Calculated properties

wurtzite GaN in P63mc, Cd on Ga's site next to interstitial F, charge -1, spin 1/2, about C1 symmetry, nucleus: F with 3 Ga at 1.99 to 2.17 Å, 1 N at 2.24 Å and 1 Cd at 2.37 Å, part of the defect, 2.24 Å from the atom with the most spin by PBEsol on HSE06 geometries (remark: in a test radical the isotropic part was over 25% off the all-electron value) -> isotropic part of the fluorine-19 hyperfine coupling 48.4 MHz, axial component b of the fluorine-19 hyperfine interaction (A∥ = a$_{iso}$ + 2b) 101 MHz
α-quartz germanium(IV) oxide, pair made of a F atom occupying an O lattice site and a Hf atom occupying a Ge lattice site, charge 0, spin 1/2, about C1 symmetry, nucleus: F with 1 Hf at 1.97 Å, part of the defect, 2.41 Å from the atom with the most spin by HSE (remark: this charge is never the stable one; in a test radical the isotropic part was over 25% off the all-electron value) -> isotropic part of the fluorine-19 hyperfine coupling 459 MHz, axial component b of the fluorine-19 hyperfine interaction (A∥ = a$_{iso}$ + 2b) 163 MHz
4H-carborundum, pair made of a F atom occupying a C lattice site and a vanadium atom occupying a Si lattice site, 4H polytype, charge +3, spin 1/2, on the quasi-cubic site of C and the quasi-cubic site of Si, about C1 symmetry, nucleus: F with 1 Si at 1.82 Å, part of the defect, 2.82 Å from the atom with the most spin by DD-PBE0 on HSE06 geometries (remark: rough, as it's sensitive to the k-mesh) -> isotropic part of the fluorine-19 hyperfine coupling 4.12 MHz, axial component b of the fluorine-19 hyperfine interaction (A∥ = a$_{iso}$ + 2b) 2.05 MHz
alpha-Al2O3 in R-3c, F on O's site next to Y on Al's site, charge 0, spin 1/2, about C1 symmetry, nucleus: F with 2 Al at 1.72 to 1.86 Å and 1 Y at 2.12 Å, part of the defect, 2.12 Å from the atom with the most spin by HSE (remark: this charge is never the stable one; in a test radical the isotropic part was over 25% off the all-electron value) -> isotropic part of the fluorine-19 hyperfine coupling 552 MHz, axial component b of the fluorine-19 hyperfine interaction (A∥ = a$_{iso}$ + 2b) 81.5 MHz
beta-Ga2O3 in C2/m, F on O's site next to a vacancy of Ga, charge 0, spin 1, on the Ga site with 4 O at a mean 1.84 Å and the O site with 3 Ga at a mean 1.91 Å, about C1 symmetry, nucleus: F with 2 Ga at 1.95 to 1.97 Å, part of the defect, 7.39 Å from the atom with the most spin by PBEsol on HSE06 geometries (remark: in a test radical the isotropic part was over 25% off the all-electron value) -> isotropic part of the fluorine-19 hyperfine coupling -0.11 MHz, axial component b of the fluorine-19 hyperfine interaction (A∥ = a$_{iso}$ + 2b) 1.10 MHz
ordered Hf$_{0.5}$Zr$_{0.5}$O$_2$ in #7, pair made of a F atom occupying an O lattice site and a Sc atom occupying a Hf lattice site, polar orthorhombic phase, Hf and Zr in alternate (001) planes, charge +1, spin 1/2, on the O site with 2 Hf and 1 Zr at a mean 2.11 Å, about C1 symmetry, nucleus: F with 1 Sc at 2.15 Å, 1 Hf at 2.26 Å and 1 Zr at 2.27 Å, part of the defect, 2.95 Å from the atom with the most spin by PBEsol on HSE06 geometries (remark: a lower, rearranged state exists; in a test radical the isotropic part was over 25% off the all-electron value) -> isotropic part of the fluorine-19 hyperfine coupling -0.99 MHz, axial component b of the fluorine-19 hyperfine interaction (A∥ = a$_{iso}$ + 2b) 1.48 MHz
diamond cubic elemental silicon in #227, pair made of Te on a lattice site and interstitial F, charge 0, spin 1/2, about C3v symmetry, nucleus: F with 1 Si at 1.72 Å, part of the defect, 6.02 Å from the atom with the most spin by HSE (remark: the cell is far too small for this state; sensitive to the k-mesh; in a test radical the isotropic part was over 25% off the all-electron value) -> isotropic part of the fluorine-19 hyperfine coupling 26.5 MHz, axial component b of the fluorine-19 hyperfine interaction (A∥ = a$_{iso}$ + 2b) 1.65 MHz
MgO in Fm-3m, F on O's site next to N on O's site, charge +1, spin 1/2, about C2 symmetry, nucleus: F with 6 Mg at 2.17 to 2.25 Å, part of the defect, 2.98 Å from the atom with the most spin by r2SCAN on HSE06 geometries (remark: in a test radical the isotropic part was over 25% off the all-electron value) -> isotropic part of the fluorine-19 hyperfine coupling -15.1 MHz, axial component b of the fluorine-19 hyperfine interaction (A∥ = a$_{iso}$ + 2b) 0.64 MHz